{"formula": "CsSnF3", "sg": "Pnma", "case": "neutral F vacancy (site 1 of 3), 40-atom cell", "xc": "PBE0-1/3", "calculated largest eigenvalue gap in the neighborhood of the Fermi level [eV]": 2.898, "calculated ε(lowest unoccupied) − ε(highest occupied) [eV]": 1.764, "cell spin magnetic moment [μB]": 1, "largest single-site spin moment (m_max) [μB]": 0.046}